Within r2SCAN, full-Heusler ScPd2Pb is found to have a unscreened plasma energy of free electrons of 4.89 eV, a lowest plasmon of 12.57 eV, a plasmonic quality −ε1/ε2 at 633 nm of 0.44, a sunlight absorbed by an opaque piece of 44 %, a daylight through a 10 nm film of 43 % and a mean interband ε2 from 800 to 2500 nm of 27.